Computed values

HSE06 gives an O dangling bond (backed by one Si) with F in place of the O near the interface of SiO2 on Si0.5Ge0.5(001) strained to Si (depth in a-SiO2 = 5.5 Å, relative to interface 1) (remark: one site in one model; not checked against measurements) a passivation reaction energy (negative if exothermic) exchanging atoms with F2 molecules and O2 molecules (Fermi level at mid-gap of Si0.5Ge0.5) of -2.81 eV.